Li2FeF6 in P42/mnm / r2SCAN+U / mean atoms-in-molecules (AIM) charge on Li: 0.92 e / mean atoms-in-molecules (AIM) charge on Fe: 2.26 e / mean atoms-in-molecules (AIM) charge on F: -0.68 e
PdErGe in Imm2 / DFT (r2SCAN) / mean atoms-in-molecules (AIM) charge on Er: 1.65 e / mean atoms-in-molecules (AIM) charge on Pd: -1.02 e / mean atoms-in-molecules (AIM) charge on Ge: -0.64 e
AlCa2SrO in P4/mmm / DFT (r2SCAN) / mean atoms-in-molecules (AIM) charge on Sr: 1.27 e / mean atoms-in-molecules (AIM) charge on Ca: 1.33 e / mean atoms-in-molecules (AIM) charge on Al: -2.36 e / mean atoms-in-molecules (AIM) charge on O: -1.57 e
Pd3CuGe2 in Ibam / DFT (r2SCAN) / mean atoms-in-molecules (AIM) charge on Pd: -0.24 e / mean atoms-in-molecules (AIM) charge on Cu: 0.14 e / mean atoms-in-molecules (AIM) charge on Ge: 0.30 e
Ca6SiBi2 in P-62m / r2SCAN+rVV10 / mean atoms-in-molecules (AIM) charge on Ca: 1.25 e / mean atoms-in-molecules (AIM) charge on Si: -2.91 e / mean atoms-in-molecules (AIM) charge on Bi: -2.31 e
In6Pd6La in Immm / DFT (r2SCAN) / mean atoms-in-molecules (AIM) charge on La: 1.45 e / mean atoms-in-molecules (AIM) charge on Pd: -0.57 e / mean atoms-in-molecules (AIM) charge on In: 0.33 e
BiY6As3S2 in C2/m / DFT (r2SCAN) / mean atoms-in-molecules (AIM) charge on Y: 1.78 e / mean atoms-in-molecules (AIM) charge on Bi: -1.68 e / mean atoms-in-molecules (AIM) charge on As: -1.94 e / mean atoms-in-molecules (AIM) charge on S: -1.59 e
VNa3K3Cl8 in R-3m / r2SCAN+U+rVV10 / mean atoms-in-molecules (AIM) charge on K: 0.85 e / mean atoms-in-molecules (AIM) charge on Na: 0.88 e / mean atoms-in-molecules (AIM) charge on V: 1.45 e / mean atoms-in-molecules (AIM) charge on Cl: -0.83 e
FeLi3Na2O4 in Pnnm / r2SCAN+U / mean atoms-in-molecules (AIM) charge on Na: 0.86 e / mean atoms-in-molecules (AIM) charge on Li: 0.88 e / mean atoms-in-molecules (AIM) charge on Fe: 1.67 e / mean atoms-in-molecules (AIM) charge on O: -1.50 e
C10H10Cl2N2Pd in C2/c / r2SCAN+rVV10 / mean atoms-in-molecules (AIM) charge on N: -1.28 e / mean atoms-in-molecules (AIM) charge on H: 0.10 e / mean atoms-in-molecules (AIM) charge on Pd: 0.75 e / mean atoms-in-molecules (AIM) charge on C: 0.19 e / mean atoms-in-molecules (AIM) charge on Cl: -0.57 e
Rh6Ti3Hf in P21/m / DFT (r2SCAN) / mean atoms-in-molecules (AIM) charge on Hf: 1.70 e / mean atoms-in-molecules (AIM) charge on Ti: 1.50 e / mean atoms-in-molecules (AIM) charge on Rh: -1.03 e
CuGdSrSe3 in Pnma / r2SCAN+rVV10 / mean atoms-in-molecules (AIM) charge on Sr: 1.53 e / mean atoms-in-molecules (AIM) charge on Gd: 1.83 e / mean atoms-in-molecules (AIM) charge on Cu: 0.28 e / mean atoms-in-molecules (AIM) charge on Se: -1.21 e
Al4PtIrSc2 in Amm2 / DFT (r2SCAN) / mean atoms-in-molecules (AIM) charge on Sc: 1.61 e / mean atoms-in-molecules (AIM) charge on Ir: -4.36 e / mean atoms-in-molecules (AIM) charge on Pt: -3.97 e / mean atoms-in-molecules (AIM) charge on Al: 1.28 e
AlAu3Cu in C2/m / DFT (r2SCAN) / mean atoms-in-molecules (AIM) charge on Cu: 0.29 e / mean atoms-in-molecules (AIM) charge on Au: -0.74 e / mean atoms-in-molecules (AIM) charge on Al: 1.92 e
InLaCa in P3m1 / DFT (r2SCAN) / mean atoms-in-molecules (AIM) charge on Ca: 1.22 e / mean atoms-in-molecules (AIM) charge on La: 1.02 e / mean atoms-in-molecules (AIM) charge on In: -2.25 e
MnBa2TeSe2 in Pnma / r2SCAN+rVV10 / mean atoms-in-molecules (AIM) charge on Ba: 1.44 e / mean atoms-in-molecules (AIM) charge on Mn: 0.97 e / mean atoms-in-molecules (AIM) charge on Te: -1.19 e / mean atoms-in-molecules (AIM) charge on Se: -1.33 e
Ga3Zr4Sc2C3 in C2/c / DFT (r2SCAN) / mean atoms-in-molecules (AIM) charge on Sc: 1.63 e / mean atoms-in-molecules (AIM) charge on Zr: 1.65 e / mean atoms-in-molecules (AIM) charge on Ga: -1.10 e / mean atoms-in-molecules (AIM) charge on C: -2.19 e
VHf5N6 in C2/m / DFT (r2SCAN) / mean atoms-in-molecules (AIM) charge on Hf: 2.09 e / mean atoms-in-molecules (AIM) charge on V: 1.42 e / mean atoms-in-molecules (AIM) charge on N: -1.98 e
Rh2Ca2As in Fdd2 / DFT (r2SCAN) / mean atoms-in-molecules (AIM) charge on Ca: 1.35 e / mean atoms-in-molecules (AIM) charge on Rh: -1.04 e / mean atoms-in-molecules (AIM) charge on As: -0.62 e
SnZrS4 in Pmn21 / r2SCAN+rVV10 / mean atoms-in-molecules (AIM) charge on Zr: 2.22 e / mean atoms-in-molecules (AIM) charge on Sn: 1.70 e / mean atoms-in-molecules (AIM) charge on S: -0.98 e
Li3Sc3GeS8 in R-3m / DFT (r2SCAN) / mean atoms-in-molecules (AIM) charge on Li: 0.90 e / mean atoms-in-molecules (AIM) charge on Sc: 1.88 e / mean atoms-in-molecules (AIM) charge on Ge: 1.45 e / mean atoms-in-molecules (AIM) charge on S: -1.23 e
Cs2MgSn3Se8 in P212121 / r2SCAN+rVV10 / mean atoms-in-molecules (AIM) charge on Cs: 0.83 e / mean atoms-in-molecules (AIM) charge on Mg: 1.64 e / mean atoms-in-molecules (AIM) charge on Sn: 1.26 e / mean atoms-in-molecules (AIM) charge on Se: -0.88 e
CoK3H6 in Pnma / DFT (r2SCAN) / mean atoms-in-molecules (AIM) charge on K: 0.80 e / mean atoms-in-molecules (AIM) charge on Co: 0.48 e / mean atoms-in-molecules (AIM) charge on H: -0.48 e
Sn3Pd12Ge in P4/mmm / DFT (r2SCAN) / mean atoms-in-molecules (AIM) charge on Pd: -0.26 e / mean atoms-in-molecules (AIM) charge on Sn: 0.88 e / mean atoms-in-molecules (AIM) charge on Ge: 0.48 e
C18H10Cl8CuF4N2S2 in P-1 / r2SCAN+rVV10 / mean atoms-in-molecules (AIM) charge on N: -1.31 e / mean atoms-in-molecules (AIM) charge on H: 0.12 e / mean atoms-in-molecules (AIM) charge on Cu: 1.02 e / mean atoms-in-molecules (AIM) charge on C: 0.28 e / mean atoms-in-molecules (AIM) charge on S: 0.23 e / mean atoms-in-molecules (AIM) charge on Cl: -0.30 e
TbLa2Cs3Se6 in C2/m / r2SCAN+rVV10 / mean atoms-in-molecules (AIM) charge on Cs: 0.77 e / mean atoms-in-molecules (AIM) charge on La: 1.86 e / mean atoms-in-molecules (AIM) charge on Tb: 1.90 e / mean atoms-in-molecules (AIM) charge on Se: -1.32 e
Hf2Rh4Pt2B in I4/mmm / DFT (r2SCAN) / mean atoms-in-molecules (AIM) charge on Hf: 1.90 e / mean atoms-in-molecules (AIM) charge on Rh: -0.55 e / mean atoms-in-molecules (AIM) charge on Pt: -0.96 e / mean atoms-in-molecules (AIM) charge on B: 0.31 e
TiSnSe2 in R-3m / DFT (r2SCAN) / mean atoms-in-molecules (AIM) charge on Ti: 1.64 e / mean atoms-in-molecules (AIM) charge on Sn: 0.34 e / mean atoms-in-molecules (AIM) charge on Se: -0.99 e
NbCuO3 in C2/m / DFT (r2SCAN) / mean atoms-in-molecules (AIM) charge on Cu: 0.69 e / mean atoms-in-molecules (AIM) charge on Nb: 2.86 e / mean atoms-in-molecules (AIM) charge on O: -1.18 e
CuCa2 in Pnma / r2SCAN+rVV10 / mean atoms-in-molecules (AIM) charge on Cu: -1.76 e
TiSc2Cs2S6 in C2/m / r2SCAN+rVV10 / mean atoms-in-molecules (AIM) charge on Cs: 0.81 e / mean atoms-in-molecules (AIM) charge on Sc: 1.87 e / mean atoms-in-molecules (AIM) charge on Ti: 1.93 e / mean atoms-in-molecules (AIM) charge on S: -1.22 e
La3Mg2Zn9 in Immm / DFT (r2SCAN) / mean atoms-in-molecules (AIM) charge on La: 1.34 e / mean atoms-in-molecules (AIM) charge on Mg: 1.44 e / mean atoms-in-molecules (AIM) charge on Zn: -0.77 e